Simulation summary

Compound, Symmetry, System, Theory, Remark, Result
Na2Zn(OH)4 (sodium tetrahydroxozincate), #14, "(010)-oriented surface, top layer H, then O, OH2, Na and OH, from the bulk band edges", HSE, -, electron affinity 1.5 eV
2H-molybdenum diselenide, #194, "selenium-on-molybdenum antisite (SeMo), growth conditions giving the lowest defect formation energy", r²SCAN+rVV10 with HSE06 band edges, "further charges may be stable; The perfect crystal gains by a distortion that a defect or a carrier set off in another calculation, so it is probably unstable at 0 K, and these numbers are for the undistorted form", formation energy with Fermi level at valence band top (charge +2) 3.31 eV; formation energy with Fermi level at valence band top (charge +1) 3.09 eV; formation energy with Fermi level at valence band top (charge 0) 2.99 eV; formation energy with Fermi level at valence band top (charge -1) 3.73 eV; formation energy with Fermi level at valence band top (charge -2) 5.09 eV
Gd4Zr3O12, P1, "(21-3) surface, ending in Gd4Zr3O9 over 3 O, from the bulk band edges", r²SCAN, -, electron affinity 1.3 eV
Ta3SiN(130) surface, #63, "top layer Si, then Ta", r²SCAN, -, work function 4.0 eV